## ordered Mg₀.₄Cd₀.₄Hg₀.₂S in R3m
PBEsol results
volume: 24.0 Å³ per atom